Formula  System  Theory  Remark  Result
amorphous In-Ga mixed oxide with a molar In-to-Ga ratio of 1:2  Ga atom (bonded to 4 O; 2.76 Å from the defect) at an O vacancy (charge +2; the missing O was bonded to 2 Ga; nearest metals Ga at 1.9 Å, Ga at 2.7 Å, Ga at 2.8 Å, In at 2.8 Å and Ga at 3.1 Å)  LAK on r2SCAN geometries  such values missed their lab check; a learned potential made the glass  quadrupole coupling C_Q of ⁷¹Ga 25.8 MHz
a-In–Ga–Zn–O with cation ratio In:Ga:Zn = 1:4:1  Ga atom (neighbours O at 1.80, 1.84, 1.88 and 1.90 Å; nearest metal Ga at 2.87 Å; 1.88 Å from the defect) at an O vacancy (charge +2; the missing O was bonded to 2 Ga and 1 Zn; nearest metals Ga at 1.9 Å, Zn at 2.1 Å, Ga at 2.6 Å, Ga at 3.4 Å and Ga at 3.4 Å)  LAK on r2SCAN geometries  such values missed their lab check; a learned potential made the glass; includes a lasting rearrangement of the glass  quadrupole coupling C_Q of ⁷¹Ga 27.4 MHz; field-gradient asymmetry η 0.44
Ga₂O₃ (amorphous)  Ga atom (bonded to 4 O; 2.96 Å from the defect) at an O vacancy (charge +2; the missing O was bonded to 3 Ga; nearest metals Ga at 1.9 Å, Ga at 2.2 Å, Ga at 2.9 Å, Ga at 3.0 Å and Ga at 3.2 Å)  LAK on r2SCAN geometries  such values missed their lab check; a learned potential made the glass; includes a lasting rearrangement of the glass  quadrupole coupling C_Q of ⁷¹Ga 19.0 MHz
amorphous Ga-Zn oxide (Ga:Zn = 1:1)  Ga atom (bonded to 4 O at 1.81 to 1.87 Å), defect-free, quenched sample 6  r²SCAN  such values missed their lab check; a learned potential made the glass  quadrupole coupling C_Q of ⁷¹Ga 13.5 MHz; field-gradient asymmetry η 0.34
amorphous Ga-Zn oxide (Ga:Zn = 5:1)  Ga atom (bonded to 4 O; 2.98 Å from the defect) at interstitial H (charge -1; as H on metal; nearest metals Ga at 1.7 Å, Ga at 1.8 Å, Ga at 2.8 Å, Ga at 3.0 Å and Ga at 3.6 Å)  r²SCAN  such values missed their lab check; a learned potential made the glass; usually not the lowest form at this charge; includes a lasting rearrangement of the glass  quadrupole coupling C_Q of ⁷¹Ga -12.8 MHz; field-gradient asymmetry η 0.71
a-In–Ga–Zn–O with cation ratio In:Ga:Zn = 3:2:1  Ga atom (bonded to 4 O; 3.32 Å from the defect) at an O vacancy holding one H (charge -1; as H on metal; the missing O was bonded to 2 In, 1 Ga and 1 Zn; nearest metals Zn at 1.8 Å, Ga at 2.0 Å, In at 2.2 Å, In at 2.6 Å and In at 3.3 Å)  HSE06 on r2SCAN geometries  such values missed their lab check; a learned potential made the glass; it may ionize in a larger cell; metals trap two of the electrons, and in HSE06 such forms are almost never as stable as charge +1; includes a lasting rearrangement of the glass; the sign means little, as η is near 1  quadrupole coupling C_Q of ⁷¹Ga -16.2 MHz
amorphous In-Ga oxide (In:Ga = 2:1)  Ga atom (bonded to 6 O; to 5 O without the defect; 2.52 Å from the defect) at an O vacancy holding two H (charge +2; as one H on metal and a hydroxyl; the missing O was bonded to 1 In and 2 Ga; nearest metals Ga at 1.8 Å, Ga at 2.0 Å, In at 2.6 Å, In at 3.3 Å and In at 3.3 Å)  r²SCAN  such values missed their lab check; a learned potential made the glass; includes a lasting rearrangement of the glass  quadrupole coupling C_Q of ⁷¹Ga 24.0 MHz; field-gradient asymmetry η 0.19
amorphous In-Ga oxide (In:Ga = 1:1)  Ga atom (bonded to 4 O; to 5 O without the defect; 2.40 Å from the defect) at an O vacancy (charge 0; the missing O was bonded to 3 In and 1 Ga; nearest metals In at 1.7 Å, In at 2.0 Å, In at 2.4 Å, Ga at 2.4 Å and Ga at 3.4 Å)  HSE06 on r2SCAN geometries  such values missed their lab check; a learned potential made the glass  quadrupole coupling C_Q of ⁷¹Ga 12.2 MHz
amorphous In-Ga mixed oxide with a molar In-to-Ga ratio of 1:5  Ga atom (bonded to 5 O; to 4 O without the defect; 3.73 Å from the defect) at interstitial H (charge +1; as a hydroxyl; nearest metals Ga at 2.3 Å, Ga at 2.6 Å, Ga at 2.8 Å, Ga at 2.8 Å and Ga at 2.8 Å)  LAK on r2SCAN geometries  such values missed their lab check; a learned potential made the glass; the sign means little, as η is near 1  quadrupole coupling C_Q of ⁷¹Ga -15.7 MHz
amorphous Ga-Zn mixed oxide with a molar Ga-to-Zn ratio of 2:1  Ga atom (bonded to 4 O; 3.71 Å from the defect) at an O vacancy (charge +2; the missing O was bonded to 3 Ga; nearest metals Ga at 2.0 Å, Ga at 2.5 Å, Ga at 3.1 Å, Ga at 3.5 Å and Ga at 3.5 Å)  LAK on r2SCAN geometries  such values missed their lab check; a learned potential made the glass; the sign means little, as η is near 1  quadrupole coupling C_Q of ⁷¹Ga 10.5 MHz
amorphous Ga-Zn oxide (Ga:Zn = 1:2)  Ga atom (bonded to 4 O; 3.22 Å from the defect) at interstitial H (charge +1; as a hydroxyl; nearest metals Zn at 2.3 Å, Zn at 2.4 Å, Ga at 2.6 Å, Zn at 2.7 Å and Zn at 3.1 Å)  r²SCAN  such values missed their lab check; a learned potential made the glass; includes a lasting rearrangement of the glass; the sign means little, as η is near 1  quadrupole coupling C_Q of ⁷¹Ga -25.4 MHz; field-gradient asymmetry η 0.95
amorphous In-Ga-Zn oxide (In:Ga:Zn = 2:3:1)  Ga atom (bonded to 4 O; 3.51 Å from the defect) at an O vacancy holding two H (charge +2; as one H on metal and a hydroxyl; the missing O was bonded to 2 In and 2 Ga; nearest metals Ga at 1.9 Å, Ga at 2.4 Å, In at 2.5 Å, In at 3.0 Å and In at 3.4 Å)  r²SCAN  such values missed their lab check; a learned potential made the glass  quadrupole coupling C_Q of ⁷¹Ga 13.5 MHz; field-gradient asymmetry η 0.80